When a sheet of BiSbTe3 (180°-twisted bilayer, Te-on-Te stacking) is calculated with r²SCAN+D4 (remark: doubtful), the ionization potential (IP) is 5.01 eV.
When a sheet of GaSe (two monolayers stacked with a 180° twist, selenium over hollow sites) is calculated with r²SCAN+D3(BJ), the ionization potential (IP) is 5.71 eV.